Calculations on a surface Ni atom (bonded to 4 Si, and to 2 C of the adsorbate; 0.2 Å above the adsorbate-free surface's top heavy atom) beside intact adsorbed benzene on bare, unpassivated NiSi(010) (space group No. 62, Pnma setting, b shortest) (coverage 0.89 per nm²) with RPBE ΔSCF on r2SCAN+rVV10 geometries (remark: its lab check passed, but had no case like this; the thin slab distorts; the surface is metastable, as it has a lower form) yield a core-level Ni 2p3/2 binding-energy shift (relative to the substrate's own line) of -0.54 eV.